{"formula": "Au6 V1 Zn1", "sg": "P4/mmm, tetragonal", "xc": "DFT-LDA", "DOS within ~0.4 eV of E_F [states/eV per atom]": 0.670, "largest single-site spin moment (m_max) [μB]": 2.285}
{"formula": "Al6 Mn1", "sg": "Cmcm, orthorhombic", "case": "uniaxial strain ∥ [001]: -2.25%", "xc": "r2SCAN meta-GGA", "DOS within ~0.4 eV of E_F [states/eV per atom]": 0.318, "energy difference ΔE with respect to the unstrained lattice [meV atom⁻¹]": 3.686, "σ_uniaxial (tensile > 0) [GPa]": -3.587}